[HISS] B4 ZnO: calculated electronic band gap at the HISS level = 3.44 eV, offset of the lowest direct gap above the band gap calculated with HISS = 0.00 eV [measured: band gap = 3.35 eV (hexagonal)]
[VASP (LDA)] 60 nm thick Ge layer doped with 1×10²⁰ cm⁻³ P on a substrate with 1×10¹⁶ cm⁻³ Ga after annealing for 15 s at 750 °C: active dopant concentration at the surface = 5.64 10¹⁹ cm⁻³
[r²SCAN+rVV10] rhombohedral Li2HfI6 (space group #148), I-site Te (Te_I): emission FWHM at room temperature = 0.45 eV, defect Huang-Rhys factor S = 37.0
[r²SCAN] orthorhombic Ba2PdPt2 (space group #64): energy above the convex hull of competing phases = -2 meV atom⁻¹, DOS at the Fermi level = 0.25 per eV per atom